We ran r2SCAN+rVV10 on the (101) surface of InSbS4 [P2/m] (remark: may be polar) and found that its specific surface energy is 0.4 J/m^2.

We ran r2SCAN+rVV10 on the (112) surface of AgCdAlTe3 [Cm] and found that its specific surface energy is 0.4 J/m^2.

We ran PBEsol on VIr<sub>3</sub>(221) [Pm-3m] and found that its specific surface energy is 3.2 J/m^2.

We ran r2SCAN+rVV10 on CuMgGaTe<sub>3</sub>(11-2) [Cm] and found that its specific surface energy is 0.5 J/m^2.